* (010) monoclinic cadmium metastannate surface [P2₁/m, no. 11], film thickness 6.5 Å: LDA electron affinity 5.3 eV